Calculated properties

r2SCAN meta-GGA run on Zr6RhPt [I4/mmm] finished: interband ε2 at 3 eV = 12, interband ε2 at 5 eV = 9.5